Simulation summary

PBE0-D3(BJ)/SMD//B3LYP-D4 predicts that Ti–N bond breaking by HF2⁻(aq) in the TiF3-NH2 cluster model of an oxidized Ti nitride surface (explicit solvation by 3 further H2O, 1 mol dm⁻³ etchant, mechanism in which the metal first coordinates the new ligand) (remark: this method missed its lab check; another path, with a much lower barrier, may be taken instead; the metal has fewer neighbors than in many solids, so may react far more easily than its film; the metal may hold too few waters; ωB97M-V's barriers on metals are below measured ones) has a ΔG‡ at 25 °C (maximum rise in G from the reactants or any prior minimum) of 45.8 kJ mol⁻¹ and a log10 of the Eyring rate constant per bond (s⁻¹) at 25 °C and 1 M etchant of 4.8. r²SCAN with HSE06 band edges gives lead substituting for hafnium (Pb_Hf) in ordered Hf0.5Zr0.5O2 (space group P21) (ordered phase of the alloy) (remark: spin-orbit coupling matters here, and is left out; the host's gap may be too narrow) a transition level ε(2-/0) measured from the VBM of 2.98 eV and a transition level ε(2-/0) measured down from the CBM of 2.72 eV. DD-r²SCAN + one-dimensional multiphonon theory with HSE06 coupling gives osmium substituting for gallium (Os_Ga) in GaP (gallium monophosphide) (spin state with total moment 2 μB for defect charge -1 and 3 μB for defect charge -2) (remark: the spin is unsure; such values missed their lab check badly, and real capture can be far faster) an electron capture cross section by direct multiphonon emission at room temperature for the defect in charge state -1 of 9.5e-18 cm². r²SCAN predicts that a single F atom inserted into amorphous Ru70Ta30 (in one cell, at the highest saddle of the easiest endless path, with nearby atoms Ta 2.04, Ta 2.06, Ru 2.24 Å away) (remark: a learned potential made the glass) has an ω_im of F in the fixed host, lowest of three modes of 89 cm-1, a ν_2 of F (fixed host, ν_1 ≤ ν_2 ≤ ν_3) of 223 cm-1 and a frequency of the highest of three localized F vibrations with the host held fixed of 544 cm-1.